According to transition-state theory on optB88-vdW//r2SCAN+rVV10, the reaction AlMe3 → AlMe2* + Me* (AlMe3 = trimethylaluminium) at a full inhibitor layer of bis(dimethylamino)dimethylsilane (bound by SiMe2(NMe2)2 → SiC4H12N* + C2H6N*; 1.3 per nm²), less one molecule per cell, on bare W(110) (1.48 nm² cell, gas at 10 Pa) (remark: not checked against measurements; from a constrained structure, not a true saddle; the product can fall back, so it assumes a further step that takes 1 s; with estimated vibrations) has a log10(net TOF / s⁻¹) at 150 °C, without competing reactions of 0.8, a log10(net TOF / s⁻¹) at 250 °C, without competing reactions of 0.6 and a log10(net TOF / s⁻¹) at 350 °C, without competing reactions of 0.4.